Formula & System & Method & Remark & Result \\
\hline
β-phase Si3N4(0001) with surface group densities of 6.0 nm⁻² (NH2) and 6.0 nm⁻² (NH) & reaction N-SiHCl2* + NH2 → N-SiHCl(NH2)* + Cl (ligand's substitution by a radical; following N-H* + SiHCl3 → N-SiHCl2* + HCl; the grafted Si is bonded to one NH of the surface), 1.50 nm² cell & transition-state theory on HSE06-D3(BJ)//r²SCAN+rVV10 & not checked against measurements; a barrierless path may exist; a higher saddle may lie on the way; a lower path may exist; an electron probably moves on adsorption; its electronic state is in doubt; the surface has already gained unpaired spins & log₁₀ of the first-order rate constant for reaction from the adsorbed state, in s⁻¹, at 100 °C 6.0; log₁₀ of the first-order rate constant for reaction from the adsorbed state, in s⁻¹, at 200 °C 7.6; log₁₀ of the first-order rate constant for reaction from the adsorbed state, in s⁻¹, at 300 °C 8.6; log₁₀ of the first-order rate constant for reaction from the adsorbed state, in s⁻¹, at 400 °C 9.4 \\
α-cristobalite SiO2(101) with 4.9 single silanols per nm² & reaction O-Ti(C5Me5)(OMe)2* + O3 → O-Ti(OMe)2(C5Me5O3)* (oxidant's insertion; following O-H* + Ti(C5Me5)(OMe)3 → O-Ti(C5Me5)(OMe)2* + MeOH; the grafted Ti is bonded to one O of the surface), 1.63 nm² cell & transition-state theory on rev-vdW-DF2//r²SCAN+rVV10 & not checked against measurements; its electronic state is in doubt; one determinant describes ozone poorly & log₁₀ of the first-order rate constant for reaction from the adsorbed state, in s⁻¹, at 300 °C 8.7; log₁₀ of the first-order rate constant for reaction from the adsorbed state, in s⁻¹, at 400 °C 9.2 \\
H-saturated Ge(100)-(2×1) dimer surface, one H per dimer atom & reaction Ge-H* + AlMe3 → Ge-Me* + AlHMe2 (ligand's swap with surface hydrogen), 1.28 nm² cell & transition-state theory on HSE06-D3(BJ)//r²SCAN+rVV10 & not checked against measurements & log₁₀ of the first-order rate constant for reaction from the adsorbed state, in s⁻¹, at 300 °C 2.7; log₁₀ of the first-order rate constant for reaction from the adsorbed state, in s⁻¹, at 400 °C 4.1 \\
hydroxylated HfO2(001) of the monoclinic phase, with 7.6 bridging OH groups per nm² & reaction O-H* + (O)2Zr(C5H5)(NMe2)* → (O)3Zr(C5H5)* + HNMe2 (later ligand exchange; following O-H* + ZrCp(NMe2)3 → O-Zr(C5H5)(NMe2)2* + HNMe2 and then O-H* + O-Zr(C5H5)(NMe2)2* → (O)2Zr(C5H5)(NMe2)* + HNMe2; the grafted Zr is bonded to three O of the surface), 1.06 nm² cell & transition-state theory on RPBE//r²SCAN+rVV10 & r2SCAN+rVV10 missed its lab check on barriers; a higher saddle may lie on the way & lg(k/s⁻¹) for passage through the transition state at 100 °C 8.2; lg(k/s⁻¹) for passage through the transition state at 200 °C 9.3; lg(k/s⁻¹) for passage through the transition state at 300 °C 10.0; lg(k/s⁻¹) for passage through the transition state at 400 °C 10.6 \\
LaF3 surface with (0001) orientation & ligand transfer F* + TaCl5 → Cl* + TaFCl4, which hands Cl to a top La atom (originally bonded to 9 F), 1.33 nm² cell & transition-state theory on ωB97M-V//r²SCAN+rVV10 & r2SCAN+rVV10 missed its lab check on barriers; a higher saddle may lie on the way; a lower path may exist; other bonds change too; the products lie above the transition state; the saddle may be that of another motion & log10 of the first-order rate constant in s⁻¹ for reaction of the adsorbed reactant at 150 °C 4.0; log10 of the first-order rate constant in s⁻¹ for reaction of the adsorbed reactant at 250 °C 5.7; log10 of the first-order rate constant in s⁻¹ for reaction of the adsorbed reactant at 350 °C 6.8 \\
Si(100)-(2×1) with OH-Si-Si-H dimers, all oriented the same way along the row & reaction O-H* + Sn(NMe2)4 → O-Sn(NMe2)3* + HNMe2 (first ligand exchange), 1.18 nm² cell & transition-state theory on ωB97M-V//r²SCAN+rVV10 & r2SCAN+rVV10 missed its lab check on barriers; a lower path may exist & log₁₀ of the first-order rate constant for reaction from the adsorbed state, in s⁻¹, at 100 °C 11.8; log₁₀ of the first-order rate constant for reaction from the adsorbed state, in s⁻¹, at 200 °C 12.1 \\
unpassivated AlN(10-10) surface & reaction SiH3(NiPr2) → SiH3* + NiPr2* (dissociative adsorption), 0.93 nm² cell & transition-state theory on r²SCAN+rVV10 & this method missed its lab check on barriers; a barrierless path may exist; a lower path may exist & log₁₀ of the first-order rate constant for reaction from the adsorbed state, in s⁻¹, at 100 °C 5.0; log₁₀ of the first-order rate constant for reaction from the adsorbed state, in s⁻¹, at 200 °C 6.6; log₁₀ of the first-order rate constant for reaction from the adsorbed state, in s⁻¹, at 300 °C 7.6; log₁₀ of the first-order rate constant for reaction from the adsorbed state, in s⁻¹, at 400 °C 8.3 \\
α-Al2O3(0001) hydroxylated to 15.3 bridging OH/nm² & reaction O-H* + O-Y(OH)2* → (O)2Y(OH)* + H2O (condensation; following O-H* + YCp3 → O-Y(C5H5)2* + CpH and then O-Y(C5H5)2* + H2O → O-Y(C5H5)(OH)* + CpH and then O-Y(C5H5)(OH)* + H2O → O-Y(OH)2* + CpH; the grafted Y is bonded to one O and two OH of the surface), 1.37 nm² cell & transition-state theory on r²SCAN+rVV10 & not checked against measurements; the products lie above the transition state & lg(k/s⁻¹) for passage through the transition state at 100 °C 4.9; lg(k/s⁻¹) for passage through the transition state at 200 °C 6.5; lg(k/s⁻¹) for passage through the transition state at 300 °C 7.5; lg(k/s⁻¹) for passage through the transition state at 400 °C 8.3 \\